Computed values

compound & symmetry & case & theory & remark & electron band mass [m0] & experimental value \\
\hline
CsKH6SnO6 & R3 & +1% biaxial strain in the (0001) plane & GLLB-SC & - & 0.53 & - \\
ScTaO4 & P-4m2 & - & DFT-r2SCAN & doubtful & 0.72 & - \\
TiC2O6 & C2, No. 5 & - & MS2 & doubtful & 4.13 & - \\
Li2BiNbO6 & Amm2 & +1.5% uniaxial strain along [010] & LAK & doubtful & 0.66 & - \\
trigonal tellurium & P3121, No. 152 & +1% biaxial strain in the (0001) plane & DFT-r2SCAN & - & 0.12 & unstrained Te (P3121): electron mass = 0.08 m_e (density-of-states) \\
CdSiMoO6 & P312 & - & LAK & - & 1.25 & - \\
lithium zinc arsenide & F-43m, No. 216 & on the lattice of LiZnP & DFT-PBE & - & 0.30 & - \\
stannous sulfide & - & two-dimensional structure, on the lattice of SnSe & GLLB-SC & - & 0.21 & - \\